H-terminated Si(001)-(2×1) stepped surface whose SB step edges are rebonded, reaction H* + H* → H2(g) (recombinative desorption) at two neighbouring rebonded atoms at a step's foot (Si-H and Ge-H), 4.73 nm² cell by r²SCAN+rVV10 -> ZPE correction to the barrier -0.09 eV, zero-point vibrational energy (ZPVE) correction to the reaction energy for forming the separated products -0.15 eV